DFT results

PBEsol run on trigonal MoSi₂C₃ [No. 156] finished: ΔEf = 0.14 eV atom⁻¹
PBEsol run on tetragonal CoRu [No. 129] finished: ωp ∥ c = 6.584 eV, ρ0λ averaged over transport directions = 4.249 10⁻¹⁶ Ω m², (ρλ)_ab = 3.783 10⁻¹⁶ Ω m², ρλ figure of merit for c-axis transport = 5.639 10⁻¹⁶ Ω m²
PBE0@PBE run on tetragonal GeSi₅ [No. 119] finished: calculated minimum direct energy gap = 1.749 eV
PBE run on Pb2ZrTiO6 [Pmm2] (remark: doubtful) finished: CBM effective mass = 1.04 m0